Simulation summary

Formula & Symmetry & System & Functional & Remark & Result \\
\hline
dissociative ionization of gaseous TiClBr into TiCl + Br⁺ + 2 e⁻ by electron impact & - & - & PBE0-D3(BJ)//ωB97X-D3(BJ) & not checked against measurements & thermochemical threshold energy at 0 K 16.06 eV \\
(01$\bar{1}$2)-oriented InF$_{3}$ surface & - & reaction In(OCH3)2* + F* → In vacancy + InF(OCH3)2(g) at a top In atom (originally bonded to 6 F), 1.17 nm² surface cell & r2SCAN+rVV10 & not checked against measurements & desorption energy of the etch product 5.33 eV \\
single Fe atom on free-standing graphene with a six-atom vacancy (one ring removed) whose 6 edge atoms are substituted by O & - & - & HSE06+rVV10 on r2SCAN+rVV10 geometries & the same calculation in r2SCAN+rVV10 missed its lab check & binding energy (at its deepest site, against the free atom, positive if bound) 0.91 eV; energy relative to an adatom on the pristine sheet (at its deepest site) -0.77 eV \\
aqueous cleavage of the Si-O bond of Si-OH at a corner of the cube Si8O12, whose other corners bear H (a cluster model of SiO2) by HF2⁻ & - & 3 additional explicit water molecules, 1 M etchant, associative mechanism & ωB97M-V/C-PCM//B3LYP-D4 & this method missed its lab check; the change with temperature is unreliable & log10 of the Eyring rate per bond in s⁻¹ (80 °C, 1 mol/L of etchant) 2.4 \\
the aqueous equilibrium [SiF5(H2O)]⁻ + F⁻ ⇌ [SiF6]²⁻ + H2O & - & - & LC-ωPBE-D3(BJ)/SMD//B3LYP-D4 with no outer waters & the same calculation in ωB97M-V/SMD missed its lab check; the method's mean absolute error on like measurements is 8.8 log units & log10 of the binding constant at 25 °C 14.9 \\
TiSi$_{2}$ & Fddd & free-standing 1.7 nm thick (001) film, axes chosen so that a < b < c, 8-atomic-layer slab, ordered oxygen overlayer on the upper surface, coverage 5.1 atoms nm⁻², 300 K, current in the [1$\bar{1}$0] direction & RPBE on rescaled r2SCAN geometries & not checked against measurements & ballistic conductance per width 9.61 G₀/nm; ballistic conductance per cross-sectional area 0.432 ×10¹⁵ S/m²; ratio to the bulk's ballistic conductance per area 0.705; ratio to the bulk's conductivity (at the same constant relaxation time) 0.446; ratio to the clean film's ballistic conductance (along the same crystal direction) 0.915 \\
CuAl$_{2}$ & I4/mcm & dissolved Ta, chemical potentials bounded by the elemental phases or spontaneous vacancy formation, competing compounds not considered & optB86b-vdW on r2SCAN geometries & the same calculation in r2SCAN missed its lab check & equilibrium activation energy of diffusion by Al vacancies, from its most stable site (Cu-rich) 1.88 eV; equilibrium activation energy of diffusion by Al vacancies, from its most stable site (Al-rich) 2.12 eV \\
[Ru(CH$_{2}$N$_{5}$)(H$_{2}$O)$_{5}$]+ in water & - & octahedral, singlet, ligand bound by 1 ring N; ligand, in any protonation state: 5-aminotetrazolate & ωB97M-V/SMD//B3LYP-D4 with no outer waters & - & HOMO energy -7.837 eV; LUMO energy (may be a diffuse state) 0.496 eV; continuum solvation energy -356.9 kJ/mol; dipole moment (about the center of mass) 10.75 D \\
α-quartz SiO2(10-10) with 7.6 vicinal silanols per nm² & - & band of the Si-O stretch of OH bonded to Si (mixed with the motion of the slab's own bonds; the higher in wavenumber of 2 such; 5 modes per cell), 1.3 nm² cell & PBEsol & such values missed their lab check in r2SCAN+rVV10 & harmonic wavenumber (intensity-weighted mean) 968 cm-1 \\
the gas-phase dissociative ionization e⁻ + n-C5H12 → CH3CH2CH2CH2CH2 + H⁺ + 2 e⁻ & - & parent molecule: pentane & CCSD(T)//ωB97X-D3(BJ) & - & thermochemical threshold energy at 0 K 17.90 eV \\
dissociative (e,2e) reaction of gas-phase YS leading to S⁺ and atomic Y & - & - & B2GP-PLYP-D3(BJ)//ωB97X-D3(BJ) & not checked against measurements; an atom's spin-orbit lowering may be too small & thermochemical threshold energy at 0 K 15.69 eV \\
pair of neutral Xe and Ta atoms in vacuum & - & b = 0 trajectory on the lowest electronic state found, as a function of relative translational energy & scalar-relativistic MP2 & not checked against measurements; lacks spin-orbit coupling, which matters here & distance of closest approach (at 1 eV) 2.486 Å; distance of closest approach (at 3 eV) 2.194 Å; distance of closest approach (at 10 eV) 1.891 Å; distance of closest approach (at 30 eV) 1.604 Å; distance of closest approach (at 100 eV) 1.285 Å \\
zinc-blende AlAs & F-43m & Be on Al's site, charge -1, Td symmetry & HSE06 at r2SCAN's lattice & - & mean distance from Be to 4 As neighbours (for the defect's Be, 64-site cell, one k-point) 2.306 Å \\
substoichiometric polar Pca2_1 HfO$_{2}$ with uncompensated oxygen vacancies occupying 1.56% of the O sublattice & - & (111)-oriented film, 0% biaxial strain, Hf$_{32}$O$_{63}$ supercell & r2SCAN+rVV10 & - & volume per cation site 33.02 Å³; mean polar displacement of the anions from their fluorite sites 0.294 Å; mean in-plane stress (positive if tensile) -0.1 GPa \\
dangling bond of Si3≡Si• type near the Si(001)/SiO$_{2}$ interface & - & 0.7 Å into the Si from interface 2, total charge 0, reaction: Si• + H2 → Si-H + H & r2SCAN + transition-state theory with a kT/h prefactor & one path at one site in one model; the released atom ends up bonded, not free; an end point may not be fully relaxed; more than one step, with one saddle converged; the same calculation in HSE06 missed its lab check & log10 of the zero-point-corrected forward rate per second (at 125 °C) -0.6; log10 of the zero-point-corrected forward rate per second (at 400 °C) 5.2; log10 of the zero-point-corrected reverse rate per second (at 125 °C) 1.7; log10 of the zero-point-corrected reverse rate per second (at 400 °C) 6.5 \\
gas-phase reaction NiCl2(tmeda) → NiCl(tmeda) + Cl & - & tmeda: tetramethylethylenediamine & PBE0-D3(BJ) & - & Ni-Cl distance to the leaving ligand in the reactant 2.202 Å; total Wiberg-Mayer bond order to the leaving ligand 0.42; relaxed force constant of the bond that breaks 150 N/m; Bader charge on the leaving ligand in the reactant -0.69 e; electronic dissociation energy to unrelaxed fragments 446 kJ/mol \\